TASK predicts that an N vacancy near the interface of SiO2 on GaN(1-100) (4.4 Å into the GaN from interface 2, at a site bonded to 4 Ga) (remark: one site in one model; shallow levels aren't counted) has a thermodynamically stable charge state for EF at the GaN valence band maximum of 1 e and a charge state with the lowest formation energy for EF at the CBM of GaN of -1 e.